DFT results

Formula, Space group, Case, Method, Remark, Result
tetragonal BeCdGe2As4, I-4, uniaxial strain ∥ [001]: -1%, PBEsol, -, "energy relative to the unstrained cell 0.490 meV/atom; uniaxial stress, positive in tension -0.701 GPa"
monoclinic Ba2N2F, C2/c, -2% equibiaxial strain in (001), r2SCAN, doubtful, energy relative to the unstrained cell 3.884 meV/atom
cubic ZnSe, Fm-3m, +2% equibiaxial strain in (001), PET-OMat-S (machine-learned potential), -, "energy relative to the unstrained cell 5.806 meV/atom; mean in-plane stress, positive in tension 2.293 GPa"
rhombohedral Sn5SSe3Te, R3m, uniaxial strain ∥ [0001]: -1.5%, SevenNet-l3i5 (machine-learned potential), -, "energy relative to the unstrained cell 2.499 meV/atom; uniaxial stress, positive in tension 0.219 GPa"
Mg2Hg2SSe3, P3m1, -3% biaxial strain in the (10-10) plane, PBEsol, -, "energy relative to the unstrained cell 9.695 meV/atom; mean in-plane stress, positive in tension -1.901 GPa"
orthorhombic SiO2, C2221, under +2.4% shear between [100] and [010], r2SCAN, -, energy relative to the unstrained cell 0.441 meV/atom; shear stress 0.416 GPa
rhombohedral InGa4As2Sb3, R3m, uniaxial strain ∥ [0001]: +1.5%, PET-OMat-S (machine-learned potential), -, "energy relative to the unstrained cell 1.764 meV/atom; uniaxial stress, positive in tension 1.310 GPa"
orthorhombic Sc2Se3, Pnma, +4.5% equibiaxial strain in (001), r2SCAN+rVV10, -, "energy relative to the unstrained cell 33.94 meV/atom; mean in-plane stress, positive in tension 5.230 GPa"